Simulation summary

Formula, Case, Method, Remark, ⁷¹Ga quadrupole coupling C_Q (eQV_zz/h) [MHz]
InGaZnO₄ in the amorphous state, "Ga atom (bonded to 4 O; 3.59 Å from the defect) at an O vacancy holding one H (charge +1; as H on metal; the missing O was bonded to 1 In and 3 Zn; nearest metals Zn at 1.9 Å, Zn at 2.0 Å, In at 2.0 Å, Zn at 2.8 Å and Zn at 3.3 Å)", HSE06 on r2SCAN geometries, such values missed their lab check; a learned potential made the glass; includes a lasting rearrangement of the glass, 16.9